Calculated properties

| Crystal | Symmetry | Method | Average distance from the Te site to its 5 nearest neighbors [angstrom] |
|---|---|---|---|
| monoclinic I2 Sn3 Te2 | #12 | r²SCAN+rVV10 | 3.115 |